With LAK on r2SCAN geometries, we obtain for a Ga atom (bonded to 4 O; 2.37 Å from the defect) at interstitial H (charge -1; as a hydroxyl; nearest metals Ga at 2.4 Å, Zn at 2.7 Å, In at 2.7 Å, In at 2.9 Å and Ga at 2.9 Å) in low-density a-InGaZnO$_{4}$ model with ρ = 4.75 g·cm⁻³ (remark: such values missed their lab check; a learned potential made the glass; it may ionize in a larger cell; metals trap two of the electrons, and in HSE06 such forms are almost never as stable as charge +1) a C_Q(⁷¹Ga) of -13.4 MHz.